Calculated properties

Pd diffusion along the Σ7 (321)[-111] symmetric tilt grain boundary in fcc Au by r²SCAN (remark: this method missed its lab check) => segregation energy, E_seg, with respect to the most stable bulk site in Au (negative for attraction) 0.05 eV